DFT results

r2SCAN gives monoclinic K₂HfF₄BrCl [Cm] an enthalpy of formation of -3.16 eV/atom.